Computed values

PET-OMAD-S+D3(BJ) (machine-learned potential) run on In4As2PSb [I-4] finished: heat of formation = -0.08 eV per atom